Simulation summary

A Sr self-interstitial in monoclinic Al₂SrO₄ (in the growth environment that most promotes this defect) was studied in r²SCAN with HSE06 band edges (remark: further charges may be stable), where its energy of formation for net charge +2 with the electron chemical potential at the VBM equals -6.97 eV.
Within r²SCAN+rVV10 with HSE06 band edges, interstitial Hg in Hg3Se2Cl2 [I213] (in the growth that favours it most) (remark: further charges may be stable) is found to have an energy of formation for net charge +2 with the electron chemical potential at the VBM of -2.30 eV, an energy of formation for net charge +1 with the electron chemical potential at the VBM of -0.19 eV and an energy of formation for net charge 0 with the electron chemical potential at the VBM of 1.81 eV.
An interstitial H atom in O3-RhNaO₂ (in the growth environment that most promotes this defect) was studied in r²SCAN with HSE06 band edges, where its energy of formation for net charge +1 with the electron chemical potential at the VBM equals 0.53 eV, its energy of formation for net charge 0 with the electron chemical potential at the VBM equals 2.30 eV and its energy of formation for net charge -1 with the electron chemical potential at the VBM equals 4.71 eV.
Sr at the Ag position in orthorhombic Ag₂SiO₃ [P2₁2₁2₁] (4a position, fractional coordinates 0.1, 0.13, 0.62, equilibrated with the crystal's decomposition phases) was studied in r²SCAN with HSE06 band edges (remark: further charges may be stable), where its energy of formation for net charge +1 with the electron chemical potential at the VBM equals 0.28 eV and its energy of formation for net charge 0 with the electron chemical potential at the VBM equals 2.21 eV.
Within r²SCAN with HSE06 band edges, Sb on Sn's site in Cu2HgSnSe3S [Cm] (in the growth that favours it most) (remark: further charges may be stable) is found to have an energy of formation for net charge +1 with the electron chemical potential at the VBM of 0.26 eV.
F on S's site in Zn4SeS3 [R3m] (site 3a at 0 0 0.56, in the growth that favours it most) was studied in r²SCAN with HSE06 band edges, where its energy of formation for net charge +1 with the electron chemical potential at the VBM equals -0.19 eV and its energy of formation for net charge -1 with the electron chemical potential at the VBM equals 3.81 eV.
N at the O position in monoclinic Ga₂Na₈O₇ [P2₁/c] (Wyckoff site 4e at 0.4, 0.7, 0.72, growth conditions giving the lowest defect formation energy) was studied in r²SCAN with HSE06 band edges, where its energy of formation for net charge +3 with the electron chemical potential at the VBM equals 0.67 eV, its energy of formation for net charge +2 with the electron chemical potential at the VBM equals 0.39 eV, its energy of formation for net charge 0 with the electron chemical potential at the VBM equals 1.69 eV and its energy of formation for net charge -1 with the electron chemical potential at the VBM equals 4.12 eV.
Sb at the Sn position in orthorhombic SnSr₂S₄ [Ama2] (in the growth environment that most promotes this defect) was studied in r²SCAN+rVV10 with HSE06 band edges (remark: further charges may be stable), where its energy of formation for net charge +1 with the electron chemical potential at the VBM equals -1.13 eV, its energy of formation for net charge 0 with the electron chemical potential at the VBM equals 1.06 eV and its energy of formation for net charge -1 with the electron chemical potential at the VBM equals 3.17 eV.